First-principles data

Compound & Symmetry & Functional & Remark & Energy of mixing ΔE_mix (reference states: MgTe and ZnTe, both in space group P63/mmc) [meV per atom] \\
\hline
MgZnTe2 & No. 162 & r²SCAN+SOC & doubtful: the cell and its end members may not have kept one structure & 21.80 \\
MgZn5Te6 & P-31m & r²SCAN & doubtful: the cell and its end members may not have kept one structure & 13.19 \\